hydroxylated α-cristobalite SiO$_2$(101) (single silanols, 4.9 OH/nm²), band of the Hf-O stretch of OH bonded to Hf and Zr (mixed with the skeletal bend at Zr bonded to three Cl and two O; one mode per cell) at the reacting site after the step Hf-O-H* + ZrCl4 → Hf-O-ZrCl3* + HCl (earlier: HfCl4 binds at O-H and loses Cl as HCl, then H2O replaces the grafted group's Cl with OH, releasing HCl (three times)), 1.6 nm² supercell; rev-vdW-DF2 (remark: not checked against measurements; the product may have lower forms); infrared band strength per cell for out-of-plane polarisation: 1.4 km/mol
β-Si$_3$N$_4$(0001) covered with NH$_2$ (6.0 nm⁻²) and NH (6.0 nm⁻²), band of the symmetric N-H stretch of hydrogen-bonded NH2 bonded to Si (one mode per cell) at the reacting site after the step N-H* + Si(nPr)(OMe)3 → N-Si(nPr)(OMe)2* + MeOH, 1.5 nm² supercell; r2SCAN+rVV10 (remark: not checked against measurements; the product may have lower forms); infrared band strength per cell for out-of-plane polarisation: 16 km/mol
a-InGaZnO$_4$ terminated by OH at an areal density of 6.9 nm⁻², band of the O-H stretch of hydrogen-bonded OH bonded to In and Zr (one mode per cell) at the reacting site after the step O-ZrCl3* + H2O → O-ZrCl2(OH)* + HCl (earlier: ZrCl4 binds at O-H and loses Cl as HCl), 1.2 nm² supercell; rev-vdW-DF2 (remark: not checked against measurements; one small patch, and a learned potential made the glass; other bonds also changed, which the equation doesn't show; the product may have lower forms); infrared band strength per cell for out-of-plane polarisation: 260 km/mol
hydroxylated monoclinic HfO2(-111), with 2.3 terminal OH and 2.3 bridging OH per nm², band of the symmetric Mo-O stretch of O bonded to Hf and Mo (one mode per cell) at the reacting site before the step O-MoO2Cl* + H2O → O-MoO2(OH)* + HCl (earlier: MoO2Cl2 binds at O-H and loses Cl as HCl), 1.3 nm² cell; rev-vdW-DF2 (remark: not checked against measurements); infrared band strength per cell for out-of-plane polarisation: 52 km/mol